Formula, Symmetry, System, Method, Remark, Result, measured
HfTi6Sn4, R-3m, "neutral Ti-on-Hf antisite, 44-atom cell", r²SCAN, -, electronic density of states near the Fermi level (within about 0.4 eV) 0.964 states/eV per atom, -
Fe3O4, I4_1/amd, -, TASK, -, electronic density of states near the Fermi level (within about 0.4 eV) 0.488 states/eV per atom; spin polarization ratio near the Fermi energy -100 %; largest atomic spin magnetic moment 4.123 μB, "Fe3O4 (Fd-3m): ordered moment 3.6 μB (single crystal, for Fe, 298 K, B (octahedral) site, possibly 1.2% Ti, room temperature uncertain)"
Y6AsP4Bi, C2/m, -, PET-OMAD-S (machine-learned potential), -, arithmetic mean of the Voigt and Reuss shear moduli 49.17 GPa; Young's modulus (Voigt–Reuss–Hill average) 123.0 GPa; maximum phonon frequency at Γ (simulation cell) 293.3 cm⁻¹; mixing enthalpy with respect to C2/m Y6As5Bi and C2/m Y6P5Bi 2.543 meV atom⁻¹; polycrystalline Poisson's ratio ν (Hill average) 0.251; polycrystalline longitudinal sound velocity 5.178 km s⁻¹, -
ScInGaAlO6, R3, -, SevenNet-0 (machine-learned potential), -, E_form -2.42 eV per atom, -
K2TlInO4, P2/m, "cadmium dopant on a thallium site, 1 in 6", r²SCAN, -, ΔE_sub 0.50 eV, -
ordered Cs2S0.5Se0.5, R-3m, "chlorine dopant on a sulfur site, 1 in 4", r2SCAN+rVV10, doubtful, ΔE_sub -0.09 eV, -
CaTlI3, -, "mercury dopant on a thallium site in a sheet, 1 in 6", GGA-PBEsol, doubtful, E_vac − E_VBM 5.04 eV, -
(010) Ti3InN surface, C2/m, 4.1 Å film, r²SCAN, -, ⟨dNN⟩ 2.209 Å; distance between the top and bottom atomic planes of the slab 2.496 Å; closest atom–atom distance 2.031 Å, -